Simulation summary

Crystal; System; Theory; Remark; Mean polar displacement of Hf along a [Å]; Mean polar displacement of Hf along b [Å]; Mean polar displacement of Hf along c [Å]
perovskite SrHfO3 with 1 Bi for Sr and 1 Li for Sr in 8 formula units; lowest arrangement found, stress-free, space group Pm, pseudocubic axes a ≤ b ≤ c; DFT-LDA; "not checked against measurements; includes local shifts around the defects"; 0.048; 0.037; 0.000